DFT results

[transition-state theory on optB88-vdW//r2SCAN+rVV10 (no better than guessing on published processes)] bare Ru(0001) versus amorphous HfO2 with 6.7 OH per nm², initial uptake of tetrakis(dimethylamido)hafnium after the inhibitor diethyl sulfide (100 Pa; a layer with a one-molecule gap in each cell wherever it stays), precursor at 10 Pa (remark: r2SCAN+rVV10 missed its lab check on sticking probabilities; first steps on ideal surfaces, not a film's selectivity; one patch of a glass that a learned potential made; this approach missed its lab check on selectivity; uptake on Ru(0001) is rough): log10 of the Ru(0001)/HfO2 uptake rate ratio at 150 °C = -2.4, log10 of the Ru(0001)/HfO2 uptake rate ratio at 250 °C = -4.0, log10 of the Ru(0001)/HfO2 uptake rate ratio at 350 °C = -5.0